First-principles data

When the reaction Sc(acac)* + 2 F* → Sc vacancy + ScF2(acac)(g) at a top Sc atom (originally bonded to 5 F) on ScF3(100) at its fivefold site (1.62 nm² cell) is calculated with HSE06-D3(BJ)//r²SCAN+rVV10 (remark: not checked against measurements; the vacancy's form may be peculiar to r2SCAN+rVV10), the ΔE_des of the etch product is 5.83 eV.